Task: estimate the HSE06 result for La$_{4}$In$_{2}$O (I4/mmm).
Answer: C$_{33}$ 80.80 GPa, C$_{44}$ 21.18 GPa, ν$_{VRH}$ 0.280, longitudinal wave velocity of the polycrystalline aggregate 3.896 km s⁻¹, speed of sound (shear waves, polycrystal) 2.154 km s⁻¹ and θ$_{D}$ from elastic constants 229.3 K

Q: What does PBEsol give for AgNi$_{2}$Cu$_{3}$ (P6/mmm)?
A: The C$_{33}$ is 293.0 GPa, the C$_{44}$ is 53.52 GPa, the ν$_{VRH}$ is 0.311, the longitudinal wave velocity of the polycrystalline aggregate is 5.189 km s⁻¹, the speed of sound (shear waves, polycrystal) is 2.717 km s⁻¹ and the θ$_{D}$ from elastic constants is 387.8 K.

Task: estimate the PBEsol result for LaRhF6 (R-3).
Answer: C$_{33}$ 31.58 GPa, C$_{44}$ 20.30 GPa, ν$_{VRH}$ -0.210, longitudinal wave velocity of the polycrystalline aggregate 2.144 km s⁻¹, speed of sound (shear waves, polycrystal) 1.642 km s⁻¹ and θ$_{D}$ from elastic constants 201.7 K

Task: estimate the PBEsol result for K$_{2}$TaNbO$_{6}$ (R3m).
Answer: C$_{33}$ 274.1 GPa, C$_{44}$ 42.69 GPa, ν$_{VRH}$ 0.344, longitudinal wave velocity of the polycrystalline aggregate 6.293 km s⁻¹, speed of sound (shear waves, polycrystal) 3.073 km s⁻¹ and θ$_{D}$ from elastic constants 440.1 K